The point defect Sb_{Te} in BaPdTeO6 in P312 was studied in r2SCAN with HSE06 band edges, where its acceptor ionization energy (1-/0) equals 1.28 eV and its transition level ε(1-/0) measured down from the CBM equals 2.03 eV.
Within HSE06 hybrid DFT, the point defect Sn_{Bi} in Bi6HfO8(PO4)2 in C2 (4c site (0.01, 0, 0.35)) (remark: further charges may be stable) is found to have a transition level ε(1-/1+) measured from the VBM of 2.06 eV and a transition level ε(1-/1+) measured down from the CBM of 2.05 eV.
The point defect Al_{Zn} in CaZnO2 in Pna21 was studied in r2SCAN with HSE06 band edges, where its transition level ε(0/1+) measured from the VBM equals 3.77 eV and its donor ionization energy (0/1+) equals 0.07 eV.
The point defect V_{Hf} in Hf3ZrS8 in R-3m was studied in HSE06 hybrid DFT, where its transition level ε(0/2+) measured from the VBM equals 0.59 eV, its transition level ε(0/2+) measured down from the CBM equals 1.11 eV, its transition level ε(2-/0) measured from the VBM equals 1.11 eV, its transition level ε(2-/0) measured down from the CBM equals 0.59 eV, its transition level ε(4-/2-) measured from the VBM equals 1.51 eV and its transition level ε(4-/2-) measured down from the CBM equals 0.19 eV.